DFT results

Within r2SCAN+U+rVV10, MnCr2I6 in Pnnm (remark: the magnetic order is undecided) is found to have a magnetic moment of 0.3 μB per atom. orthorhombic CoMoB in Pnma, orthorhombic was studied in GGA-PBEsol, where its magnetic moment equals 0.0 μB per atom. Within r²SCAN, tetragonal Rb$_2$GeCl$_4$ in I4/mmm, tetragonal is found to have a magnetic moment of 0.0 μB per atom. LaIr2 in Fd-3m was studied in r²SCAN, where its magnetic moment equals 0.0 μB per atom. orthorhombic Mn$_4$B$_3$C in Amm2, orthorhombic was studied in GGA-PBE, where its magnetic moment equals 0.0 μB per atom. hexagonal Al$_3$Ta$_5$B in P6$_3$/mcm, hexagonal was studied in r²SCAN, where its magnetic moment equals 0.0 μB per atom. orthorhombic AlOBr in Pmmn, orthorhombic was studied in HSE06+D3, where its magnetic moment equals 0.0 μB per atom. Mg3Si2O5(OH)4 in P31m was studied in r2SCAN+D3, where its magnetic moment equals 0.0 μB per atom. orthorhombic ordered Cs$_{0.25}$K$_{0.75}$Sn in Cmcm, orthorhombic was studied in r²SCAN, where its magnetic moment equals 0.0 μB per atom. Within r²SCAN, monoclinic Bi$_7$Cr$_3$Cs$_3$As$_2$ in Cm, monoclinic is found to have a magnetic moment of 0.2 μB per atom. monoclinic MgRa$_2$Cl$_6$ in P2$_1$/c, monoclinic was studied in r2SCAN+rVV10, where its magnetic moment equals 0.0 μB per atom. Within r²SCAN, NaMn2SbSe in I41md is found to have a magnetic moment of 0.0 μB per atom. Within r2SCAN+rVV10, U2Ru5PdC2 in P4/mmm (remark: the magnetic order is undecided) is found to have a magnetic moment of 0.0 μB per atom. Within vdW-DF-cx, monoclinic Sm(OH)S·2H$_2$O in Cm, monoclinic (remark: 4f moments left out) is found to have a magnetic moment of 0.0 μB per atom. Within r²SCAN, tetragonal SnPb$_3$Te$_4$ in P4/mmm, tetragonal is found to have a magnetic moment of 0.0 μB per atom. Cs2CuMnF6 in P42/mnm was studied in r2SCAN+U, where its magnetic moment equals 0.4 μB per atom. orthorhombic TaLiN$_2$ in Pnma, orthorhombic was studied in r²SCAN, where its magnetic moment equals 0.0 μB per atom. Within r²SCAN, Lu6VSb2 in Cmcm is found to have a magnetic moment of 0.0 μB per atom. Within r²SCAN, Mg8Rh2Pt3Sn3 in Pm-3m is found to have a magnetic moment of 0.0 μB per atom. trigonal RbLuSe$_2$O$_8$ in P$\bar{3}$m1, trigonal was studied in r²SCAN, where its magnetic moment equals 0.0 μB per atom. Within r²SCAN, hexagonal HgPdGd in P$\bar{6}$2m, hexagonal is found to have a magnetic moment of 2.5 μB per atom. Within r²SCAN, cubic Al$_4$Cu$_3$LaO$_{12}$ in Im$\bar{3}$, cubic is found to have a magnetic moment of 0.0 μB per atom. tetragonal PdSrSi$_3$ in I4mm, tetragonal was studied in r²SCAN, where its magnetic moment equals 0.0 μB per atom. ThSnN3 in Pbam was studied in r²SCAN, where its magnetic moment equals 0.0 μB per atom.